Simulation summary

We ran AM05 on the neutral oxygen vacancy (V_O) (site 5 of 10) in ordered MgAl₀.₅In₀.₅PO₅ in No. 4 (32 atoms/cell) and found that its calculated largest gap near EF is 3.553 eV and its calculated energy gap between occupied and unoccupied states is 3.553 eV.
When a neutral Ga-on-Ag antisite in AgGaO2 in P3m1 (36-atom cell) is calculated with LDA, the average outward displacement of the defect's nearest neighbors is -0.308 Å and the maximum host-atom displacement Δr_max is 0.530 Å.